| Crystal | System | Theory | Remark | Height above the topmost non-hydrogen atom of the adsorbate-free surface [Å] |
|---|---|---|---|---|
| fluorinated monoclinic HfO<sub>2</sub>(-111) surface (18.3 F/nm²) | N atom (bonded to 2 C and Ta, and to Hf of the surface; N-C 1.48 to 1.49 Å, N-Ta 2.26 Å, N-surface Hf 2.28 Å) of intact adsorbed Ta(NMe2)5, θ = 0.76 nm⁻² | r2SCAN+rVV10 | the surface is metastable, as it has a lower form; a bond of the surface opens | 2.1 |
| bare (110) face of InP | F atom (in F5W; bonded to W; F-W 1.88 Å) of the adsorbed product of the step WF6 → WF5* + F*, θ = 0.68 nm⁻² | r2SCAN+rVV10 | the product may have lower forms | 3.0 |
| uncovered (111) face of rhodium | C atom (bonded to 3 H and C; one of 2 alike) of intact adsorbed Ru(EtCp)2, θ = 1.01 nm⁻² | r2SCAN+rVV10 | partly dissociated, with a bond stretched by over 18% | 3.7 |
| am-Al<sub>2</sub>O<sub>3</sub> with a surface F concentration of 7.2 at./nm² | N atom (bonded to 2 C and Si, and to Al of the surface; N-C 1.49 Å, N-Si 1.79 Å, N-surface Al 2.22 Å) of intact adsorbed SiMe2(NMe2)2, θ = 0.90 nm⁻² | r2SCAN+rVV10 | one small patch, and a learned potential made the glass; the surface is metastable, as it has a lower form | 1.1 |
| SiO<sub>2</sub>(101) (α-cristobalite, single SiOH: 4.9 nm⁻²) | O atom (in C4FeO4; bonded to C; O-C 1.15 Å; one of 2 alike) of the adsorbed product of the step Fe(CO)5 → Fe(CO)4* + CO, θ = 0.61 nm⁻² | r2SCAN+rVV10 | the product may have lower forms | 4.1 |
| pristine hexagonal La<sub>2</sub>O<sub>3</sub>(0001) | F atom (in F4S; bonded to S; F-S 1.63 Å) of reacted SF6 (split into F4S (on La) and 2 × F (on La)), θ = 0.83 nm⁻² | r2SCAN+rVV10 | other products may be lower | 3.7 |
| bare β-Si3N4(0001) | F atom (in F2S; bonded to S; F-S 1.54 Å) of reacted SF6 (split into F2S (on N) and 4 × F (on Si)), coverage 0.67 per nm² | r2SCAN+rVV10 | the surface is metastable, as it has a lower form; other products may be lower | 2.2 |
| O-covered Ir(111) (0.25 ML, fcc sites, 2×2) | Cl atom (bonded to W, and to Ir of the surface; Cl-W 2.82 Å, Cl-surface Ir 2.34 Å) of intact adsorbed WOCl4, θ = 0.98 nm⁻² | r2SCAN+rVV10 | partly dissociated, with a bond stretched by over 18%; at best metastable, as a reacted form is lower; a bond of the surface opens | 1.1 |